| formula | system | theory | remark | shortest O-Ti bond length between adsorbate and surface [Å] | largest-magnitude change in C-O bond length on adsorption (signed) [Å] | largest-magnitude change in Si-O bond length on adsorption (signed) [Å] | largest-magnitude change in C-H bond length on adsorption (signed) [Å] |
|---|---|---|---|---|---|---|---|
| Si(OEt)4 adsorbed on fluorinated rutile TiO2(110), with 5.2 terminal F and 5.2 bridging F per nm² | coverage 0.87 per nm², intact | r2SCAN+rVV10 | the surface is metastable, as it has a lower form; a bond of the surface opens | 2.19 | 0.043 | 0.029 | -0.010 |